First-principles data

Task: estimate the r2SCAN result for Pd9Zn9Si2 [P4/mmm, tetragonal].
Answer: net moment 0.00 μB/atom